DFT results

GFN1-xTB (tight binding) gives SnSi2 (I-4m2) a V/N of 25.1 Å³/atom.
GGA-PBEsol gives the Ti-Pd-Rh-Ga compound TiPdRhGa (I$\bar{4}$m2, tetragonal) a V/N of 14.1 Å³/atom.
HSE gives In$_{4}$N$_{2}$PAs (I$\bar{4}$, tetragonal) (-1.5% biaxial strain in the (001) plane) a V/N of 20.2 Å³/atom.
GGA-PBEsol gives Pd9Al2Cd (P-3m1) (on the lattice of Pd9CdIn2) a DOS within ~0.4 eV of E$_{F}$ of 0.854 states/eV per atom.
B3PW91 predicts that Al$_{6}$P$_{5}$As (P$\bar{4}$m2, tetragonal) (on the lattice of Ga6P5As) has a calculated band gap of 2.57 eV.
r²SCAN predicts that chalcopyrite magnesium germanium phosphide has a mean high-frequency relative permittivity of 8.383 and a direction-averaged n(0) of 2.895.
GGA-PBEsol gives Na2ThBr2I4 (C2/m) a heat of formation of -1.52 eV atom⁻¹.
LDA predicts that strontium superoxide (SrO$_{4}$) (P2/m, monoclinic) has a V/N of 13.5 Å³/atom.
MS1 predicts that the scandium aluminum nitride ScAl$_{5}$N$_{6}$ (P$\bar{4}$m2, tetragonal) (-0.8% biaxial strain in the (110) plane) has a total energy per atom referenced to zero strain of 1.288 meV/atom and a ⟨σ$_{∥}$⟩ (tension positive) of -2.077 GPa.
HSE predicts that the Nb-Au-Pd compound NbAuPd (Cmme, orthorhombic) has a heat of formation of -0.16 eV atom⁻¹.
PBEsol+D3(BJ)+SOC predicts that the cesium zinc phosphide CsZnP (P$\bar{6}$m2, hexagonal) has a calculated band gap of 0.62 eV.
GGA-PBEsol gives Ti3Mg2 (R-3m) (remark: without LO-TO splitting) a highest-frequency Γ mode without LO–TO splitting of 316 1/cm.
GGA-PBEsol predicts that Ni$_{2}$Ta$_{4}$S$_{7}$O$_{5}$ (Amm2, orthorhombic) (remark: doubtful: the cell and its end members may not have kept one structure) has an enthalpy of mixing ΔH$_{mix}$ from the P42/mnm end members NiTa$_{2}$O$_{6}$ and NiTa$_{2}$S$_{6}$ of 89.61 meV/atom.
HSE gives Mg2RuCd (Imm2) (on the lattice of Mg2RuIn) a DOS within ~0.2 eV of E$_{F}$ of 0.425 states/eV per atom and a Fermi velocity averaged over the Fermi surface of 5.896 10⁵ m/s.
HSE12 gives the Ba-Sr-Sn compound BaSrSn (P4/nmm, tetragonal) a V/N of 42.8 Å³/atom.
r²SCAN gives RuIr5 (Cmmm) (+1% biaxial strain in the (001) plane) a maximum first-shell bond length around ruthenium of 2.717 Å and a (001) out-of-plane strain of -0.782 %.